DFT results

| crystal | symmetry | functional | compression modulus [GPa] |
|---|---|---|---|
| Li5PS | P4/mmm | r2SCAN meta-GGA | 44 |